First-principles data

Calculations on neutral v(Ga) (site 2 of 2) in ordered In0.125Ga0.375Al0.5As (space group C2) (32-atom cell, from the pure elements) with PET-OMat-S (machine-learned potential) yield a formation energy of 3.2 eV. With r2SCAN meta-GGA, we obtain for Fe substituting for Al in AgAlO2 (space group P63/mmc) (1 in 8) a lattice constant a of 2.900 Å, a lattice constant c of 12.28 Å, a mean distance from the doped site to its 6 nearest neighbours of 2.002 Å and a change in volume per atom of 1.587 %. With optB88-vdW, we obtain for neutral v(S) (site 1 of 3) in Hf3Ta2S3Se7 (space group P3m1) (45-atom cell) a density of states within about 0.4 eV of the Fermi level of 0.313 states/eV per atom. With PBEsol+DMFT, we obtain for the (001) surface of Fe2CoPt3 (space group P2/m) (13.0 Å film) a largest lasting moment of a d shell in the paramagnet of 2.903 μB and a largest instantaneous moment of a d shell of 3.038 μB. Calculations on SrHOBr (11-20) (space group P63mc) (8.3 Å film) with HSE06 hybrid DFT yield an electron affinity of 1.6 eV. With r2SCAN meta-GGA, we obtain for Ag(Au) in Ti4AuC2As (space group P-6m2) (1 in 4) a lattice constant a of 3.127 Å, a lattice constant c of 12.85 Å, a mean distance from the doped site to its 12 nearest neighbours of 3.004 Å and a change in volume per atom of 0.168 %. With MEAM (force field), we obtain for TiV3 (space group Cmcm) (remark: doubtful: it relaxed to a cell whose proportions differ from the given one's by over 8%) a lowest optical phonon at the zone centre (negative if imaginary) of 165.8 cm⁻¹. With HSE06 hybrid DFT, we obtain for the (0001) surface of Li2ZnSi (space group P63/mmc) (4.1 Å film) an electron affinity of 1.7 eV. With optB88-vdW, we obtain for Mg3CdTi4N8 (space group P1) (remark: doubtful: it includes the strain energy of another functional's geometry) a formation energy of -1.6 eV per atom. With rVV10, we obtain for a neutral S interstitial in W3MoS6Se2 (space group P-6m2) (36-atom cell, from the pure elements) a formation energy of 1.2 eV. Calculations on CaYCu2Ga4 (110) (space group Amm2) (8.9 Å film) with r2SCAN meta-GGA (remark: doubtful) yield a density of states within about 0.2 eV of the Fermi level of 0.357 states/eV per atom. With DFT (PBEsol), we obtain for a neutral N vacancy (next to 2 Cr and 4 Ti) in Ti4CrCN4 (space group C2/m) (30-atom cell) (remark: not the ground state) a density of states within about 0.4 eV of the Fermi level of 0.433 states/eV per atom, a spin polarisation near the Fermi level of 3.68 %, a net spin moment of the cell of 4.481 μB and a largest spin moment on one atom of 1.846 μB.